Calculated properties

YScInAlO6 (R3) was studied in SCAN, where its ΔH_mix relative to Sc2InAlO6 (R3) and Y2InAlO6 (R3) equals 20.48 meV atom⁻¹.